Computed values

When Br4H2Sr3 (space group P2_1/m, no. 11) (spin-paired calculation) is calculated with DFT (PBE), the calculated band gap is 4.07 eV.

We ran r2SCAN meta-GGA on B2RuTi4 (space group Cmmm, no. 65) and found that its E_f is -0.73 eV/atom.

As measured, HIOPb (orthorhombic) has a density of 6.83 g/cm³ (293 K). We ran r2SCAN meta-GGA on HIOPb (space group C2/m, no. 12) and found that its ρ is 6.55 g/cm3, its decomposition energy ΔEd (compound minus competing phases) is -30 meV/atom and its crystal binding energy relative to isolated atoms is 3.36 eV/atom.

When Li5BrCl4 (space group Cmcm) is calculated with DFT (PBE), the ρ is 2.03 g/cm3, the decomposition energy ΔEd (compound minus competing phases) is 25 meV/atom and the crystal binding energy relative to isolated atoms is 3.30 eV/atom.

When CdNi2O4 (space group I4_1/amd, no. 141) is calculated with r2SCAN+U+rVV10, the E_f is -1.05 eV/atom.

We ran DFT (PBE) on IrLaP (space group I4_1md, no. 109) and found that its ρ is 9.64 g/cm3, its decomposition energy ΔEd (compound minus competing phases) is -50 meV/atom, its crystal binding energy relative to isolated atoms is 6.21 eV/atom and its total DOS at the Fermi energy is 0.58 per eV per atom.

We ran r2SCAN+rVV10 on Cs2Ag2CrS4 (space group P42/mcm) (remark: the magnetic order is undecided) and found that its magnetization M is 0.22 Bohr magnetons per atom.

We ran r2SCAN meta-GGA on Ca2GaLa (space group I4/mmm, no. 139) and found that its ρ is 3.88 g/cm3, its decomposition energy ΔEd (compound minus competing phases) is 252 meV/atom, its crystal binding energy relative to isolated atoms is 2.83 eV/atom and its total DOS at the Fermi energy is 0.46 per eV per atom.